crystal; symmetry; case; functional; remark; result
ZrSi2; No. 63; interstitial F (F_i) diffusion, rate-limiting transition state for 3D diffusion, F with 2 Si and 2 Zr neighbors; DFT-r2SCAN; -; "q_Bader(F) -0.99 e; V_Bader(F) 8.8 Å³"
Si0.5Ge0.5(100)-p(2×2) (clean, asymmetric-dimer model); -; F atom (bonded to Si of the surface) of reacted WF6 (split into F5W (on Ge and Si) and F (on Si)), adsorbed at an areal density of 0.82/nm²; r2SCAN on r2SCAN+rVV10 geometries; "one random arrangement of the alloy; other products may be lower"; atoms-in-molecules (AIM) charge on F in the ground state -0.85 e
adsorbate-free Pt (111) facet; -; "F atom (bonded to Pt of the surface; one of 2 alike) of reacted F2 (split into 2 × F (on Pt)), adsorbed at an areal density of 0.94/nm²"; r2SCAN on r2SCAN+rVV10 geometries; other products may be lower; "atoms-in-molecules (AIM) charge on F in the ground state -0.53 e; Bader charge on core-ionised F, counting the hole's positive charge 0.01 e; number of electrons gained by the adsorbate on core-hole formation from Bader analysis, which overestimates the charge transfer 0.48"
ZnO(10-10) (wurtzite), fluorinated, 11.9 F per square nanometre; -; "F atom (in FXe; bonded to Xe) of reacted XeF2 (split into FXe (on O) and F (on Zn)), adsorbed at an areal density of 0.75/nm²"; r2SCAN on r2SCAN+rVV10 geometries; "the surface is metastable, as it has a lower form; other products may be lower"; atoms-in-molecules (AIM) charge on F in the ground state -0.57 e